| Crystal | Space group | Case | measured | Method | Remark | Result |
|---|---|---|---|---|---|---|
| Mn31N32Re | Pm-3m | - | - | r2SCAN | - | bulk modulus B 210 GPa |
| chalcopyrite copper gallium telluride | - | - | density = 5.99 g/cm³ (chalcopyrite), cohesive energy = 3.239 eV per atom (heat of atomization) | r2SCAN | - | density ρ 5.91 g/cc; energy above the convex hull of competing phases -36 meV/atom; E_coh 3.16 eV per atom |
| NaMo2O4F5 | C2 | - | - | HSE06+D3 | - | calculated min. direct gap 5.31 eV; calculated energy gap including spin-orbit interaction 5.24 eV; density ρ 3.07 g/cc; energy above the convex hull of competing phases 90 meV/atom |
| B6Os5 | P6_3/mmc | - | - | r2SCAN | - | bulk modulus B 366 GPa |
| PbF2 | Fm-3m | - | shear modulus = 22.7 GPa (β), Young's modulus = 60.6 GPa (β) | r²SCAN+rVV10 | - | shear modulus 25 GPa; E 67 GPa |
| H6MgS16Sc8 | C2 | - | - | r2SCAN | - | magnetic moment 0.00 Bohr magnetons per atom |
| ordered BeTe0.5Se0.5 | Pna2_1 | - | - | r2SCAN | - | shear modulus 49 GPa; E 118 GPa |
| HHf2N5Zr2 | C2 | - | - | PBEsol | - | magnetic moment 0.00 Bohr magnetons per atom |
| GaAsO4 | P2/c | - | - | r²SCAN+rVV10, averaged at 300 K | - | average hole effective mass 8.21 m0 |
| titanium oxysulfate (TiO(SO4)) | Pnma | (1 0 1)-oriented surface | - | r2SCAN | - | ionization potential 8.91 eV |
| Cd4In4IrLi3Pd4 | P-43m | (1 1 1)-oriented surface | - | r²SCAN+rVV10 | - | surface formation energy 1.19 J/m^2 |
| InPd2Se | Fm-3m | - | - | r2SCAN | - | volume 17.5 Å3/atom |
| H5N8O2Re3W2 | P1 | (0 0 1)-oriented surface | - | r²SCAN+rVV10 | - | surface formation energy 1.12 J/m^2 |
| C3ScTa2 | R3m | - | - | r2SCAN | - | magnetic moment 0.00 Bohr magnetons per atom |
| cadmium sulphate (CdSO4) | Cmcm | - | CdSO4 (Pmn21): density = 4.7 g/cm³ (288 K) | HSE06 | - | calculated min. direct gap 5.33 eV; calculated energy gap including spin-orbit interaction 4.99 eV; density ρ 4.29 g/cc; energy above the convex hull of competing phases -79 meV/atom |
| AgMoO3 | Pm-3m | (1 1 0)-oriented surface | - | r2SCAN | perhaps lowered by a distortion | surface formation energy 1.12 J/m^2 |